Relaxed structures from a DFT study of Ta on Ag's site at the 1/2⟨110⟩ edge dislocation in Ag (Fm-3m)

They can include metastable forms and reference structures, such as a clean host or a free molecule. Learned potentials proposed many of the starting structures, and made any amorphous part.

The defect in the dipole's cell (Ag743Ta), relaxed in PBEsol with the first 496 atoms held:
744
Lattice="44.7243 0 0 0.0742 28.0606 2.4825 0 0 9.93" pbc="T T T"
Ag 2.851 1.278 0.74
Ag 17.828 1.309 0.727
Ag 5.831 1.37 0.713
Ag 8.823 1.406 0.7
Ag 11.834 1.407 0.698
Ag 14.84 1.382 0.706
Ag 26.768 0.944 0.816
Ag 29.738 0.881 0.825
Ag 32.713 0.858 0.827
Ag 35.686 0.871 0.828
Ag 38.652 0.923 0.821
Ag 41.619 1.02 0.801
Ag 23.794 1.052 0.793
Ag 44.594 1.149 0.772
Ag 20.813 1.187 0.76
Ag 2.205 8.219 0.763
Ag 18.615 8.267 0.823
Ag 4.942 8.344 0.886
Ag 15.89 8.344 0.969
Ag 7.666 8.354 1.034
Ag 10.408 8.318 1.119
Ag 13.159 8.323 1.093
Ag 7.291 3.689 1.427
Ag 10.323 3.689 1.405
Ag 13.361 3.683 1.412
Ag 16.388 3.652 1.448
Ag 22.384 3.413 1.539
Ag 1.283 3.509 1.516
Ag 19.396 3.549 1.497
Ag 4.277 3.631 1.471
Ag 28.304 3.215 1.581
Ag 31.247 3.175 1.585
Ag 34.188 3.17 1.587
Ag 37.128 3.201 1.586
Ag 25.353 3.294 1.567
Ag 40.073 3.27 1.574
Ag 43.03 3.377 1.551
Ag 42.62 10.367 1.566
Ag 0.684 10.513 1.605
Ag 3.462 10.659 1.667
Ag 6.243 10.733 1.748
Ag 17.342 10.686 1.708
Ag 42.49 17.479 1.653
Ag 0.55 17.631 1.697
Ag 3.353 17.748 1.724
Ag 6.171 17.817 1.743
Ag 14.646 17.824 1.748
Ag 17.464 17.769 1.726
Ag 9.02 10.729 1.817
Ag 11.79 10.718 1.832
Ag 14.562 10.723 1.789
Ag 8.997 17.844 1.758
Ag 11.822 17.844 1.761
Ag 8.808 5.973 2.09
Ag 11.844 5.965 2.076
Ag 14.892 5.957 2.115
Ag 17.975 5.896 2.209
Ag 5.738 5.956 2.161
Ag 41.464 5.625 2.344
Ag 44.409 5.737 2.311
Ag 21.005 5.773 2.288
Ag 2.676 5.865 2.253
Ag 38.542 5.545 2.361
Ag 43.964 12.809 2.443
Ag 7.437 27.154 2.445
Ag 10.408 27.176 2.444
Ag 13.383 27.163 2.445
Ag 2.026 12.96 2.481
Ag 4.818 13.067 2.527
Ag 40.976 19.775 2.482
Ag 40.269 26.726 2.541
Ag 25.29 26.754 2.535
Ag 43.249 26.849 2.509
Ag 22.306 26.885 2.501
Ag 1.503 26.981 2.479
Ag 19.326 27.015 2.471
Ag 4.472 27.089 2.455
Ag 16.354 27.112 2.452
Ag 7.614 13.105 2.576
Ag 10.404 13.104 2.605
Ag 13.193 13.098 2.594
Ag 15.985 13.076 2.55
Ag 43.745 19.926 2.555
Ag 1.839 20.052 2.575
Ag 4.688 20.14 2.578
Ag 18.983 20.08 2.573
Ag 7.549 20.188 2.581
Ag 10.413 20.203 2.584
Ag 13.275 20.193 2.583
Ag 16.134 20.155 2.579
Ag 31.277 26.631 2.572
Ag 34.289 26.625 2.573
Ag 37.287 26.649 2.564
Ag 28.276 26.666 2.561
Ag 1.36 1.215 3.238
Ag 4.34 1.331 3.207
Ag 19.32 1.252 3.226
Ag 7.325 1.394 3.187
Ag 10.328 1.41 3.181
Ag 13.339 1.399 3.183
Ag 16.335 1.353 3.197
Ag 39.893 7.911 3.177
Ag 42.737 8.008 3.181
Ag 0.821 8.142 3.21
Ag 28.253 0.907 3.305
Ag 31.225 0.865 3.309
Ag 34.2 0.86 3.31
Ag 37.169 0.891 3.308
Ag 25.282 0.993 3.289
Ag 40.134 0.966 3.295
Ag 22.304 1.118 3.26
Ag 43.105 1.082 3.269
Ag 19.987 8.192 3.252
Ag 3.578 8.291 3.299
Ag 42.539 15.107 3.282
Ag 0.601 15.26 3.319
Ag 17.251 8.322 3.375
Ag 6.304 8.363 3.445
Ag 3.395 15.386 3.351
Ag 17.415 15.407 3.36
Ag 6.198 15.457 3.383
Ag 9.004 15.478 3.409
Ag 11.808 15.476 3.415
Ag 14.612 15.46 3.395
Ag 0.195 22.325 3.434
Ag 3.134 22.431 3.405
Ag 20.63 22.358 3.43
Ag 6.052 22.502 3.391
Ag 8.961 22.537 3.387
Ag 11.866 22.54 3.388
Ag 14.774 22.515 3.392
Ag 17.692 22.455 3.404
Ag 14.527 8.338 3.522
Ag 41.941 22.197 3.485
Ag 9.034 8.334 3.572
Ag 11.785 8.315 3.603
Ag 5.781 3.67 3.93
Ag 8.806 3.692 3.894
Ag 11.843 3.686 3.887
Ag 14.876 3.675 3.91
Ag 23.871 3.349 4.037
Ag 41.549 3.32 4.047
Ag 44.516 3.442 4.017
Ag 20.892 3.481 4.002
Ag 2.778 3.575 3.977
Ag 17.894 3.609 3.955
Ag 41.218 10.309 4.035
Ag 26.83 3.249 4.058
Ag 29.776 3.19 4.066
Ag 32.718 3.168 4.068
Ag 35.658 3.181 4.069
Ag 38.599 3.23 4.064
Ag 44.016 10.436 4.065
Ag 2.073 10.59 4.115
Ag 18.733 10.634 4.151
Ag 4.852 10.708 4.189
Ag 15.952 10.715 4.233
Ag 43.88 17.557 4.16
Ag 1.949 17.695 4.195
Ag 4.76 17.789 4.216
Ag 7.584 17.835 4.234
Ag 10.41 17.846 4.244
Ag 13.234 17.837 4.239
Ag 16.056 17.802 4.22
Ag 22.225 24.591 4.223
Ag 43.327 24.556 4.23
Ag 1.575 24.684 4.197
Ag 19.252 24.716 4.192
Ag 4.529 24.784 4.176
Ag 7.472 24.844 4.168
Ag 16.298 24.805 4.175
Ag 10.412 24.866 4.168
Ag 13.353 24.854 4.169
Ag 7.633 10.738 4.27
Ag 10.406 10.721 4.314
Ag 13.175 10.72 4.3
Ag 37.328 24.352 4.319
Ag 40.337 24.427 4.273
Ag 16.433 5.937 4.64
Ag 7.278 5.972 4.6
Ag 10.327 5.968 4.559
Ag 13.363 5.963 4.571
Ag 19.499 5.839 4.736
Ag 4.199 5.92 4.693
Ag 37.086 5.52 4.848
Ag 40.001 5.581 4.837
Ag 22.495 5.708 4.795
Ag 42.932 5.678 4.812
Ag 1.173 5.801 4.769
Ag 42.57 12.736 4.909
Ag 0.633 12.886 4.944
Ag 2.988 27.04 4.948
Ag 5.954 27.127 4.931
Ag 14.869 27.143 4.93
Ag 17.839 27.069 4.942
Ag 8.922 27.17 4.926
Ag 11.896 27.174 4.927
Ag 3.421 13.022 4.986
Ag 17.383 13.045 5.007
Ag 6.216 13.094 5.035
Ag 42.354 19.851 5.01
Ag 26.782 26.703 5.033
Ag 38.779 26.68 5.037
Ag 23.798 26.817 5.001
Ag 41.759 26.784 5.008
Ag 44.739 26.916 4.976
Ag 20.815 26.952 4.968
Ag 9.01 13.107 5.078
Ag 11.798 13.101 5.087
Ag 14.588 13.092 5.058
Ag 0.425 19.994 5.052
Ag 3.261 20.101 5.06
Ag 17.561 20.123 5.059
Ag 6.118 20.168 5.062
Ag 8.981 20.199 5.065
Ag 11.844 20.201 5.067
Ag 14.705 20.178 5.064
Ag 29.774 26.643 5.051
Ag 32.783 26.625 5.056
Ag 35.791 26.632 5.053
Ag 44.594 1.149 5.736
Ag 20.813 1.187 5.725
Ag 2.851 1.278 5.705
Ag 17.828 1.309 5.692
Ag 5.831 1.37 5.678
Ag 8.823 1.406 5.665
Ag 11.834 1.407 5.663
Ag 14.84 1.382 5.671
Ag 41.318 7.954 5.66
Ag 44.147 8.07 5.673
Ag 2.206 8.219 5.728
Ag 26.768 0.944 5.781
Ag 29.738 0.881 5.79
Ag 32.713 0.858 5.792
Ag 35.686 0.87 5.793
Ag 38.651 0.923 5.786
Ag 41.619 1.02 5.766
Ag 23.794 1.052 5.758
Ag 18.615 8.267 5.788
Ag 43.932 15.184 5.784
Ag 1.997 15.329 5.818
Ag 4.796 15.429 5.849
Ag 4.942 8.344 5.851
Ag 15.89 8.344 5.934
Ag 16.013 15.44 5.86
Ag 7.601 15.472 5.88
Ag 10.407 15.479 5.898
Ag 13.21 15.471 5.89
Ag 43.437 22.262 5.939
Ag 1.668 22.382 5.9
Ag 19.157 22.411 5.897
Ag 4.594 22.471 5.879
Ag 7.507 22.523 5.871
Ag 10.414 22.542 5.87
Ag 13.32 22.531 5.872
Ag 16.231 22.489 5.879
Ag 7.666 8.354 5.999
Ag 40.428 22.137 6.005
Ag 10.408 8.318 6.084
Ag 13.159 8.323 6.058
Ag 4.277 3.631 6.436
Ag 7.291 3.689 6.392
Ag 10.324 3.689 6.37
Ag 13.361 3.683 6.378
Ag 16.388 3.652 6.413
Ag 28.304 3.215 6.546
Ag 25.353 3.294 6.532
Ag 40.073 3.27 6.54
Ag 22.384 3.413 6.504
Ag 43.03 3.377 6.516
Ag 1.283 3.509 6.481
Ag 19.396 3.549 6.462
Ag 42.62 10.367 6.531
Ag 31.247 3.175 6.55
Ag 34.188 3.17 6.552
Ag 37.128 3.201 6.55
Ag 0.684 10.512 6.57
Ag 3.462 10.659 6.632
Ag 42.49 17.479 6.618
Ag 8.942 24.859 6.65
Ag 6.243 10.733 6.713
Ag 17.343 10.687 6.673
Ag 0.55 17.631 6.662
Ag 3.353 17.748 6.689
Ag 6.171 17.817 6.708
Ag 8.997 17.844 6.723
Ag 11.822 17.844 6.725
Ag 14.646 17.824 6.713
Ag 17.464 17.769 6.691
Ag 41.834 24.489 6.733
Ag 0.092 24.622 6.695
Ag 3.054 24.738 6.667
Ag 20.736 24.657 6.689
Ag 6.001 24.819 6.653
Ag 14.825 24.834 6.654
Ag 17.773 24.765 6.664
Ag 11.883 24.864 6.651
Ag 9.02 10.73 6.781
Ag 11.79 10.718 6.797
Ag 14.563 10.723 6.754
Ag 38.835 24.379 6.779
Ag 11.843 5.965 7.041
Ag 5.738 5.956 7.126
Ag 8.807 5.973 7.055
Ag 14.893 5.957 7.08
Ag 2.676 5.865 7.218
Ag 17.974 5.896 7.174
Ag 38.542 5.546 7.326
Ag 41.464 5.625 7.309
Ag 44.409 5.737 7.276
Ag 21.005 5.773 7.252
Ag 43.964 12.809 7.408
Ag 2.026 12.96 7.446
Ag 40.976 19.775 7.447
Ag 1.503 26.981 7.444
Ag 19.326 27.015 7.436
Ag 4.472 27.089 7.42
Ag 16.354 27.112 7.416
Ag 7.437 27.154 7.41
Ag 10.408 27.176 7.409
Ag 13.383 27.163 7.411
Ag 4.818 13.067 7.492
Ag 7.614 13.105 7.541
Ag 15.985 13.076 7.515
Ag 43.745 19.926 7.52
Ag 1.839 20.052 7.54
Ag 4.688 20.14 7.543
Ag 18.983 20.08 7.538
Ag 7.549 20.188 7.546
Ag 10.413 20.203 7.549
Ag 13.275 20.193 7.548
Ag 16.134 20.155 7.544
Ag 31.277 26.631 7.537
Ag 34.289 26.625 7.538
Ag 37.287 26.649 7.529
Ag 28.276 26.666 7.526
Ag 40.269 26.726 7.506
Ag 25.29 26.754 7.5
Ag 43.249 26.849 7.474
Ag 22.306 26.885 7.466
Ag 10.404 13.104 7.57
Ag 13.192 13.098 7.559
Ag 10.327 1.41 8.146
Ag 13.339 1.398 8.148
Ag 39.893 7.911 8.141
Ag 42.737 8.008 8.146
Ag 22.304 1.118 8.225
Ag 43.105 1.082 8.234
Ag 1.36 1.215 8.203
Ag 4.34 1.331 8.172
Ag 19.32 1.252 8.191
Ag 7.325 1.394 8.152
Ag 16.335 1.353 8.162
Ag 0.821 8.142 8.175
Ag 19.987 8.192 8.217
Ag 42.539 15.107 8.247
Ag 28.253 0.907 8.27
Ag 31.225 0.865 8.274
Ag 34.2 0.86 8.275
Ag 37.169 0.891 8.273
Ag 25.282 0.993 8.254
Ag 40.134 0.966 8.26
Ag 3.578 8.291 8.264
Ag 17.251 8.322 8.34
Ag 0.601 15.26 8.284
Ag 3.395 15.386 8.316
Ag 17.414 15.407 8.325
Ag 6.198 15.457 8.348
Ag 6.304 8.363 8.41
Ag 9.004 15.478 8.374
Ag 11.808 15.476 8.38
Ag 14.612 15.46 8.36
Ag 41.941 22.198 8.45
Ag 0.196 22.325 8.399
Ag 3.134 22.43 8.37
Ag 20.63 22.358 8.395
Ag 6.052 22.502 8.356
Ag 8.961 22.537 8.352
Ag 11.866 22.54 8.353
Ag 14.774 22.515 8.357
Ag 17.692 22.455 8.369
Ag 9.034 8.333 8.537
Ag 14.527 8.338 8.487
Ag 11.785 8.315 8.568
Ag 2.778 3.575 8.942
Ag 17.894 3.609 8.92
Ag 5.782 3.67 8.895
Ag 8.805 3.692 8.86
Ag 11.843 3.686 8.852
Ag 14.877 3.675 8.874
Ag 26.83 3.249 9.023
Ag 29.776 3.19 9.031
Ag 32.718 3.168 9.033
Ag 35.658 3.181 9.034
Ag 38.599 3.23 9.029
Ag 23.871 3.349 9.002
Ag 41.55 3.319 9.012
Ag 44.516 3.442 8.982
Ag 20.893 3.481 8.967
Ag 41.218 10.309 9
Ag 44.016 10.436 9.03
Ag 2.073 10.59 9.08
Ag 18.732 10.634 9.116
Ag 43.88 17.557 9.124
Ag 4.529 24.783 9.141
Ag 7.472 24.844 9.133
Ag 16.298 24.805 9.14
Ag 10.413 24.866 9.133
Ag 13.353 24.854 9.134
Ag 4.852 10.708 9.154
Ag 7.633 10.737 9.235
Ag 15.952 10.715 9.198
Ag 1.949 17.695 9.159
Ag 4.761 17.789 9.18
Ag 7.584 17.835 9.198
Ag 10.41 17.847 9.208
Ag 13.234 17.837 9.203
Ag 16.056 17.802 9.184
Ag 40.337 24.427 9.238
Ag 22.225 24.591 9.188
Ag 43.327 24.556 9.195
Ag 1.575 24.684 9.162
Ag 19.252 24.716 9.157
Ag 10.405 10.721 9.279
Ag 13.175 10.721 9.265
Ag 37.328 24.352 9.284
Ag 10.328 5.968 9.524
Ag 13.363 5.963 9.535
Ag 16.434 5.937 9.606
Ag 7.278 5.973 9.566
Ag 1.173 5.801 9.734
Ag 19.5 5.839 9.701
Ag 4.199 5.92 9.658
Ag 37.086 5.52 9.813
Ag 40.001 5.581 9.802
Ag 22.495 5.708 9.76
Ag 42.932 5.678 9.777
Ag 42.57 12.736 9.874
Ag 0.633 12.886 9.909
Ag 44.739 26.916 9.94
Ag 2.988 27.04 9.912
Ag 20.815 26.952 9.932
Ag 5.954 27.127 9.895
Ag 14.869 27.143 9.894
Ag 17.839 27.069 9.906
Ag 8.921 27.17 9.89
Ag 11.896 27.174 9.892
Ag 3.421 13.022 9.951
Ag 17.383 13.045 9.972
Ag 6.216 13.094 10
Ag 9.01 13.106 10.043
Ag 14.588 13.092 10.023
Ag 42.354 19.851 9.974
Ag 0.425 19.994 10.016
Ag 3.261 20.101 10.024
Ag 17.561 20.123 10.023
Ag 6.118 20.168 10.026
Ag 8.981 20.199 10.029
Ag 11.844 20.201 10.031
Ag 14.705 20.178 10.028
Ag 29.774 26.643 10.015
Ag 32.783 26.625 10.02
Ag 35.791 26.632 10.017
Ag 26.782 26.703 9.997
Ag 38.779 26.68 10.001
Ag 23.798 26.817 9.965
Ag 41.759 26.784 9.972
Ag 11.798 13.101 10.052
Ag 41.318 7.954 10.625
Ag 44.147 8.07 10.638
Ag 43.932 15.184 10.748
Ag 1.997 15.329 10.782
Ag 4.796 15.429 10.813
Ag 16.014 15.439 10.824
Ag 7.601 15.472 10.844
Ag 4.595 22.471 10.843
Ag 7.507 22.523 10.835
Ag 10.414 22.542 10.834
Ag 13.32 22.531 10.836
Ag 16.231 22.489 10.843
Ag 10.406 15.479 10.862
Ag 13.21 15.471 10.854
Ag 43.437 22.262 10.903
Ag 1.668 22.382 10.864
Ag 19.158 22.411 10.861
Ag 40.428 22.137 10.969
Ag 3.054 24.739 11.631
Ag 6.002 24.819 11.617
Ag 14.825 24.834 11.618
Ag 17.773 24.765 11.628
Ag 8.943 24.859 11.614
Ag 11.883 24.864 11.615
Ag 38.835 24.379 11.743
Ag 41.834 24.489 11.697
Ag 0.092 24.622 11.659
Ag 20.736 24.657 11.653
Ag 21.37 8.112 0.733
Ag 28.518 10.227 1.528
Ag 31.338 10.198 1.513
Ag 34.165 10.187 1.509
Ag 36.992 10.205 1.525
Ag 39.813 10.261 1.541
Ag 25.702 10.287 1.551
Ag 22.902 10.406 1.586
Ag 20.121 10.562 1.634
Ag 39.711 17.345 1.583
Ag 25.832 17.374 1.587
Ag 23.054 17.514 1.65
Ag 20.269 17.664 1.696
Ag 30.026 19.697 2.205
Ag 32.775 19.724 2.151
Ag 35.52 19.69 2.205
Ag 23.972 5.649 2.331
Ag 29.959 12.585 2.34
Ag 32.768 12.551 2.34
Ag 35.567 12.558 2.35
Ag 27.298 19.702 2.349
Ag 38.246 19.674 2.345
Ag 29.82 5.512 2.362
Ag 32.725 5.494 2.365
Ag 35.633 5.502 2.366
Ag 26.906 5.564 2.353
Ag 27.149 12.606 2.387
Ag 38.375 12.588 2.379
Ag 24.355 12.707 2.421
Ag 41.175 12.672 2.411
Ag 21.564 12.853 2.458
Ag 18.778 12.995 2.5
Ag 24.57 19.805 2.48
Ag 21.802 19.96 2.551
Ag 31.372 14.939 3.148
Ag 34.165 14.93 3.146
Ag 31.307 7.84 3.17
Ag 34.17 7.831 3.169
Ag 25.595 7.931 3.178
Ag 28.448 7.871 3.173
Ag 37.033 7.855 3.174
Ag 22.769 8.043 3.195
Ag 36.953 14.932 3.191
Ag 25.786 15.015 3.234
Ag 28.588 14.953 3.182
Ag 39.749 14.985 3.237
Ag 22.999 15.145 3.29
Ag 20.212 15.297 3.323
Ag 23.61 22.23 3.481
Ag 26.656 22.123 3.571
Ag 38.895 22.091 3.57
Ag 29.737 22.069 3.656
Ag 32.778 22.072 3.683
Ag 35.818 22.059 3.653
Ag 32.772 17.317 3.926
Ag 27.109 10.248 4.022
Ag 29.928 10.205 4.004
Ag 32.751 10.188 3.992
Ag 35.575 10.196 3.998
Ag 38.403 10.228 4.014
Ag 24.302 10.344 4.049
Ag 27.222 17.332 4.032
Ag 30.001 17.319 3.963
Ag 35.546 17.301 3.951
Ag 38.323 17.31 4.024
Ag 21.511 10.482 4.089
Ag 24.44 17.438 4.104
Ag 41.103 17.404 4.103
Ag 21.661 17.594 4.159
Ag 18.867 17.723 4.194
Ag 34.301 24.345 4.348
Ag 28.233 24.371 4.315
Ag 31.26 24.351 4.345
Ag 25.217 24.458 4.27
Ag 31.398 19.718 4.648
Ag 34.149 19.709 4.645
Ag 28.364 5.532 4.84
Ag 31.273 5.498 4.845
Ag 34.179 5.492 4.849
Ag 25.442 5.6 4.828
Ag 28.556 12.587 4.844
Ag 31.359 12.563 4.819
Ag 34.164 12.556 4.824
Ag 36.97 12.567 4.845
Ag 28.661 19.69 4.756
Ag 36.886 19.673 4.754
Ag 39.774 12.623 4.878
Ag 25.754 12.652 4.887
Ag 22.959 12.775 4.921
Ag 25.938 19.738 4.9
Ag 39.609 19.711 4.901
Ag 20.173 12.929 4.961
Ag 23.193 19.886 5.008
Ag 20.397 20.026 5.047
Ag 32.774 14.931 5.632
Ag 35.554 14.927 5.649
Ag 29.877 7.844 5.655
Ag 32.739 7.83 5.651
Ag 35.601 7.842 5.654
Ag 27.02 7.894 5.658
Ag 38.464 7.877 5.658
Ag 24.178 7.984 5.666
Ag 21.371 8.112 5.698
Ag 29.979 14.938 5.651
Ag 27.178 14.972 5.696
Ag 38.352 14.95 5.695
Ag 41.145 15.039 5.744
Ag 24.394 15.072 5.748
Ag 21.605 15.223 5.788
Ag 18.815 15.359 5.825
Ag 22.113 22.297 5.934
Ag 25.126 22.164 6.003
Ag 28.2 22.089 6.099
Ag 37.353 22.067 6.101
Ag 31.261 22.072 6.156
Ag 34.292 22.061 6.155
Ag 31.387 17.311 6.42
Ag 34.157 17.308 6.41
Ag 28.517 10.221 6.491
Ag 31.34 10.194 6.475
Ag 34.164 10.188 6.478
Ag 36.991 10.206 6.487
Ag 25.702 10.288 6.519
Ag 39.812 10.262 6.507
Ag 22.903 10.406 6.548
Ag 28.613 17.31 6.476
Ag 36.933 17.297 6.466
Ag 39.714 17.345 6.548
Ag 25.831 17.373 6.549
Ag 20.121 10.561 6.6
Ag 23.053 17.515 6.617
Ag 20.267 17.664 6.66
Ag 23.72 24.52 6.727
Ag 32.78 24.347 6.833
Ag 35.815 24.34 6.818
Ag 26.722 24.404 6.775
Ag 29.745 24.352 6.82
Ag 32.773 19.719 7.116
Ag 30.027 19.699 7.17
Ag 35.519 19.688 7.172
Ag 29.819 5.509 7.329
Ag 32.724 5.492 7.331
Ag 35.634 5.501 7.33
Ag 23.971 5.649 7.295
Ag 26.907 5.562 7.319
Ag 27.154 12.609 7.346
Ag 29.958 12.561 7.307
Ag 32.762 12.555 7.299
Ag 35.568 12.556 7.314
Ag 38.373 12.588 7.344
Ag 27.301 19.7 7.311
Ag 38.247 19.676 7.31
Ag 24.354 12.706 7.385
Ag 41.174 12.672 7.376
Ag 21.566 12.852 7.424
Ag 24.573 19.803 7.447
Ag 18.778 12.996 7.465
Ag 21.802 19.96 7.516
Ag 31.307 7.84 8.133
Ag 34.173 7.826 8.134
Ag 25.593 7.927 8.143
Ag 28.448 7.87 8.137
Ag 37.033 7.855 8.139
Ag 31.369 14.929 8.126
Ag 34.164 14.927 8.125
Ag 36.953 14.932 8.149
Ag 22.768 8.044 8.16
Ag 28.583 14.943 8.16
Ag 25.785 15.013 8.213
Ag 39.748 14.985 8.203
Ag 22.999 15.145 8.248
Ag 20.212 15.297 8.29
Ag 23.611 22.229 8.445
Ag 26.657 22.119 8.534
Ag 38.897 22.092 8.535
Ag 29.737 22.067 8.619
Ag 32.777 22.068 8.645
Ag 35.818 22.059 8.618
Ag 30 17.292 8.933
Ag 32.776 17.321 8.886
Ag 35.544 17.299 8.915
Ag 27.107 10.245 8.985
Ag 29.928 10.206 8.967
Ag 32.753 10.184 8.955
Ag 35.577 10.193 8.964
Ag 38.401 10.229 8.98
Ag 24.301 10.341 9.015
Ag 27.216 17.337 8.99
Ag 38.324 17.309 8.989
Ag 21.511 10.483 9.055
Ag 24.441 17.437 9.07
Ag 41.104 17.405 9.068
Ag 21.66 17.594 9.123
Ag 18.866 17.723 9.159
Ag 25.218 24.456 9.235
Ag 31.26 24.348 9.312
Ag 34.299 24.343 9.314
Ag 28.233 24.367 9.281
Ag 31.396 19.711 9.612
Ag 34.15 19.712 9.613
Ag 28.663 19.684 9.718
Ag 36.886 19.673 9.716
Ag 28.364 5.533 9.806
Ag 31.273 5.499 9.811
Ag 34.178 5.494 9.816
Ag 25.443 5.601 9.794
Ag 25.755 12.65 9.848
Ag 28.559 12.596 9.811
Ag 31.358 12.573 9.787
Ag 34.163 12.554 9.786
Ag 36.968 12.568 9.812
Ag 39.773 12.623 9.842
Ag 22.962 12.776 9.888
Ag 20.175 12.929 9.925
Ag 25.938 19.742 9.869
Ag 39.609 19.71 9.867
Ag 23.192 19.886 9.97
Ag 20.397 20.026 10.013
Ag 32.737 7.835 10.616
Ag 35.602 7.838 10.619
Ag 27.021 7.898 10.622
Ag 29.877 7.85 10.619
Ag 38.465 7.877 10.623
Ag 24.177 7.981 10.632
Ta 29.979 14.938 10.616
Ag 32.768 14.931 10.595
Ag 35.572 14.926 10.614
Ag 38.36 14.95 10.661
Ag 27.184 14.972 10.662
Ag 41.151 15.039 10.708
Ag 24.377 15.074 10.713
Ag 21.597 15.224 10.754
Ag 18.809 15.36 10.789
Ag 22.112 22.297 10.898
Ag 25.121 22.17 10.969
Ag 28.203 22.081 11.064
Ag 31.26 22.066 11.121
Ag 34.297 22.066 11.122
Ag 37.354 22.066 11.064
Ag 28.614 17.302 11.437
Ag 31.385 17.302 11.383
Ag 34.156 17.309 11.379
Ag 36.93 17.295 11.429
Ag 26.725 24.4 11.739
Ag 23.717 24.523 11.692
Ag 32.778 24.344 11.798
Ag 35.818 24.344 11.783
Ag 29.745 24.351 11.784
